First-principles data

| Formula | Symmetry | Functional | Volume [Å³/atom] |
|---|---|---|---|
| BaScF₅ | C2/c, monoclinic | r²SCAN | 14 |